Calculated properties

An O atom (bonded to 1 Ga and 3 Zn; 2.68 Å from the defect) at interstitial H (charge +1; as a hydroxyl; nearest metals Zn at 2.4 Å, Zn at 2.5 Å, In at 2.7 Å, Ga at 2.7 Å and Zn at 2.8 Å) in a-InGaZnO₄ (cooling rate 3 K/ps) was studied in r2SCAN meta-GGA (remark: not checked against measurements; a learned potential made the glass; includes a lasting rearrangement of the glass; without the cell's charged background, about 0.2 eV higher per unit of positive charge; with the core hole its sign may differ), where its initial-state O 1s binding energy relative to the average for oxygen in the defect-free film equals 0.23 eV and its O 1s BE shift (initial state only, same atom, defective minus pristine) equals -0.13 eV.